compound	symmetry	method	density of states within about 0.2 eV of the Fermi level [states/eV per atom]	Drude plasma energy (mean over directions) [eV]	Drude plasma energy (in the basal plane) [eV]	Drude plasma energy (along c) [eV]	resistivity times mean free path, ρλ (mean over directions) [10⁻¹⁶ Ω m²]	resistivity times mean free path, ρλ (in the basal plane) [10⁻¹⁶ Ω m²]
IrCuMg$_4$	P4/mmm, no. 123	r²SCAN	0.327	5.636	5.652	5.603	13.77	13.73